Calculated properties

ZrTiGe2O8 [Immm] | hybrid DFT (HSE06) | computed E$_{gap}$: 3.09 eV
GeN$_2$Sr [I$\bar{4}$2d, #122] | hybrid DFT (HSE06) | computed E$_{gap}$: 3.99 eV